{"formula": "elemental silicon-I", "case": "complex formed by a gold substitutional and a bismuth substitutional, net spin 3 μB at charge +1 and 2 μB at charge 0, in a metastable form at charge 0", "xc": "r2SCAN", "remark": "the spin is unsure; this method missed its lab check", "trap level E_t − E_v (1+/0) [eV]": 0.07, "trap depth E_c − E_t (1+/0) [eV]": 0.70}
{"formula": "Zn4SeS3", "sg": "P-43m, cubic", "case": "molybdenum interstitial, an ordered alloy", "xc": "DD-RSH-CAM", "remark": "a lower state may be missing; less sure for a partly filled d or f shell; this method missed its lab check", "trap level E_t − E_v (3+/2+) [eV]": 1.17, "trap depth E_c − E_t (3+/2+) [eV]": 2.53, "trap level E_t − E_v (2+/1+) [eV]": 2.10, "trap depth E_c − E_t (2+/1+) [eV]": 1.61, "trap level E_t − E_v (1+/0) [eV]": 3.06, "trap depth E_c − E_t (1+/0) [eV]": 0.65}
{"formula": "α-germanium", "case": "complex formed by a sulfur substitutional and a fluorine interstitial, in its lowest form at each charge", "xc": "r2SCAN", "remark": "one charge would lose its carrier to a band", "trap level E_t − E_v (1+/1−) [eV]": 0.52, "pressure coefficient of the (+1/-1) charge transition level with respect to the valence band edge [meV/GPa]": -1, "d[E_C − ε(+1/-1)]/dP [meV/GPa]": 47}
{"formula": "α-quartz SiO2", "sg": "P3221", "case": "C on O's site next to a vacancy of O, net spin 1 μB at charge +3 and 0 μB at charge +2, in a metastable form at charge +2", "xc": "HSE06", "remark": "one charge is never the lowest (negative U); the pair isn't bound at some charges; an unsure charge correction", "trap level E_t − E_v (3+/2+) [eV]": 2.34, "trap depth E_c − E_t (3+/2+) [eV]": 5.48}